Simulation summary

Pt4Au [I4/m] by r2SCAN meta-GGA => V/N 16 A^3/atom